Al1 K3 P2 in P-1, Si-for-Al substitution, Wyckoff position 2i (0.34, 0.61, 0.99) by r2SCAN+rVV10 with HSE06 band edges (remark: further charges may be stable) → unpaired electrons (charge +1) 0.00, unpaired electrons (charge 0) 1
Li8 Nb2 O9 in P-1, W-for-Nb substitution, Wyckoff position 2i (0.24, 0.13, 0.64) by r2SCAN with HSE06 band edges → unpaired electrons (charge +1) 0.00, unpaired electrons (charge 0) 1
As7 In8 P1 in F-43m, P interstitial by r2SCAN+rVV10 with HSE06 band edges → unpaired electrons (charge +1) 0.00, unpaired electrons (charge 0) 1
As2 Sr1 Zn2 in P-3m1, O-for-As substitution by r2SCAN with HSE06 band edges → unpaired electrons (charge +1) 0.00, unpaired electrons (charge -1) 0.00, unpaired electrons (charge -2) 1
c-boron nitride, Si-for-N substitution by r2SCAN with HSE06 band edges (remark: further charges may be stable) → unpaired electrons (charge +1) 2, unpaired electrons (charge 0) 1, unpaired electrons (charge -1) 0.00
Bi2 O6 Te1 in P2_1/c, missing Te atom by r2SCAN with HSE06 band edges → unpaired electrons (charge +4) 0.00, unpaired electrons (charge +3) 1, unpaired electrons (charge +2) 0.00, unpaired electrons (charge +1) 3, unpaired electrons (charge 0) 0.00, unpaired electrons (charge -2) 0.00
Mg1 O4 Te1 in P2/c, missing O atom, at (x, y, z) = (0.24, 0.12, 0.59), Wyckoff 4g by r2SCAN with HSE06 band edges (remark: further charges may be stable) → unpaired electrons (charge +2) 0.00, unpaired electrons (charge +1) 1, unpaired electrons (charge 0) 0.00
Hf3 O8 Sr2 in C2/m, missing Hf atom, 4h position, fractional coordinates 0, 0.26, 0.5 by r2SCAN with HSE06 band edges (remark: further charges may be stable) → unpaired electrons (charge +3) 1, unpaired electrons (charge +2) 0.00, unpaired electrons (charge +1) 1, unpaired electrons (charge 0) 2, unpaired electrons (charge -1) 1, unpaired electrons (charge -2) 0.00